According to DFT (r2SCAN), the (010) surface of LaPdGaAl2 in Imm2 (8.7 Å film) has a near-Fermi-level density of states (DOS, window half-width ≈ 0.2 eV) of 0.624 states/eV per atom.
According to hybrid DFT (HSE06), Ta8Co(110) surface in I4/mmm, tetragonal (20.3 Å thick film) has a near-Fermi-level density of states (DOS, window half-width ≈ 0.2 eV) of 0.701 states/eV per atom.
At the hybrid DFT (HSE06) level, a film, in (100) orientation, of TiIrAu (≈13-Å-thick layer with the outermost Au substituted by Pt, indices in the ordered crystal's lattice basis) (remark: doubtful) shows a near-Fermi-level density of states (DOS, window half-width ≈ 0.2 eV) of 0.477 states/eV per atom.
According to DFT (PBEsol), the (100) surface of Ge9C in Imm2 (5.8 Å film) has a near-Fermi-level density of states (DOS, window half-width ≈ 0.2 eV) of 0.347 states/eV per atom.